Computed values

HSE06 run on intermetallic NbMoRu (P4/nmm) finished: softest optical mode frequency at q = 0 (negative if unstable) = 73.69 1/cm
r2SCAN+D3(BJ) run on SrZrSi₂O₇ (Cmcm) finished: softest optical mode frequency at q = 0 (negative if unstable) = 73.50 1/cm, mean electronic dielectric constant ε∞ = 3.042, directionally averaged long-wavelength refractive index = 1.744
r2SCAN run on post-perovskite magnesium metagermanate, (010) biaxial strain, ε = +1% finished: softest optical mode frequency at q = 0 (negative if unstable) = 116.6 1/cm, mean electronic dielectric constant ε∞ = 3.688, directionally averaged long-wavelength refractive index = 1.921 [lab value: unstrained MgGeO3 (phase not stated): refractive index 1.755 (at 589 nm, middle principal value)]
r2SCAN run on Sc₄NbTe₄ (scandium niobium telluride) (C2/m), lattice parameters set to Sc₄SbTe₄ values finished: softest optical mode frequency at q = 0 (negative if unstable) = 41.80 1/cm